DFT results

We ran BEEF-vdW on Mn2VGeN (space group I4/mcm, #140) and found that its calculated band gap is 0.00 eV. We ran GGA-PBEsol on the (001) surface of Mg2YPd (space group Cmcm, #63) (t_film = 12.4 Å) and found that its calculated band gap is 0.00 eV. When sodium tungstate (space group R-3, #148) is calculated with GW (G0W0 from r2SCAN) (remark: doubtful: the k-mesh, or the interpolation on it, may be too coarse), the calculated band gap is 6.96 eV. When Ca3Y3AsP2S3 (space group Cm, #8) is calculated with r²SCAN, the calculated band gap is 0.83 eV. When Li4Sr4As3P (space group Pm) is calculated with HSE, the calculated band gap is 1.74 eV. We ran HSE on the (10-10) surface of ZnPbF6 (space group R-3) (4.6 Å film) and found that its calculated band gap is 1.73 eV. When the (11-20) surface of palladium monotelluride (space group R3m, #160) (t_film = 11.0 Å) is calculated with HSE, the calculated band gap is 0.00 eV. In the lab, bulk PdTe (NiAs type, P63/mmc) shows a band gap of 0 eV (a metal, no gap). We ran PBEsol+DMFT on a (001) film of Pd2Ni (about 12 Å thick ({110} on the underlying cubic axes), with Rh for the outermost Pd) and found that its calculated band gap is 0.00 eV.